MgNiTe4 (0 0 1) [P21/c, No. 14], d_slab = 13.4 Å | DFT (PBEsol) | work function 4.53 eV
monoclinic HfO2 (0 0 1) [P21/c, No. 14], d_slab = 5.2 Å | HSE03 (remark: doubtful: the cells may differ in a second way, such as a distortion that only some of them made, so their differences needn't come from the stated change) | computed band gap 5.55 eV; vs expt.: bulk HfO2 (monoclinic, P21/c): band gap = 5.8 eV
L12 PdNi3 (1 1 1) [Pm-3m, No. 221], d_slab = 8.4 Å | AM05 | density of states within about 0.2 eV of the Fermi level 1.909 states/eV per atom | spin polarisation near the Fermi level -82.95 % | largest spin moment on one atom 0.731 μB
Ca2H2ClBr [P4mm, No. 99], Se replacing Cl (Se(Cl)), substituted fraction x = 1/4 | PBE+D3(BJ) | net spin moment of the cell 0.926 μB | largest spin moment on one atom 0.428 μB